r2SCAN gives the (112) surface plane of TaW2B4 (Immm, No. 71) an electron work function of 4.57 eV.